Simulation summary

compound; space group; functional; result
TlInGa2F8 (thallium indium gallium fluoride); P-3m1, #164; r2SCAN+SOC; "valence spin splitting 0.00 meV; valence spin splitting coefficient α 0.00 eV Å; conduction spin splitting 0.00 meV; conduction spin splitting coefficient α 0.00 eV Å"
Sr2Cr2O7 (strontium chromium oxide); C2/m, #12; r2SCAN+U; "elastic constant (C44) 34.3 GPa; elastic constant (C55) 40.0 GPa; elastic constant (C66) 20.4 GPa; elastic constant (C15) -13.3 GPa; elastic constant (C25) 21.6 GPa; elastic constant (C35) 5.1 GPa"